According to DD-PBE0 on HSE06 geometries, a nearest-neighbor V_{Ga}–H_{i} pair in GaN (charge +1, spin 3/2, about Cs symmetry, nucleus: Ga with 4 N at 1.93 to 1.95 Å, 1.94 Å from the atom with the most spin, mean of 2 alike) (remark: a state with opposed spins is lower; the ground state is unsure; the isotropic part lacks core polarization) has an isotropic ⁶⁹Ga hyperfine coupling a of -32.6 MHz and an axial ⁶⁹Ga hyperfine coupling b (A∥ = a + 2b) of -0.40 MHz.
At the PBEsol on HSE06 geometries level, Cr on Ga's site in beta-Ga2O3 (space group C2/m) (charge +2, spin 1/2, on the Ga site with 4 O at a mean 1.84 Å, about Cs symmetry, nucleus: Ga with 6 O at 1.91 to 2.13 Å, 3.44 Å from the atom with the most spin, mean of 2 alike) (remark: the isotropic part lacks core polarization) shows an isotropic ⁶⁹Ga hyperfine coupling a of 57.1 MHz and an axial ⁶⁹Ga hyperfine coupling b (A∥ = a + 2b) of 2.62 MHz.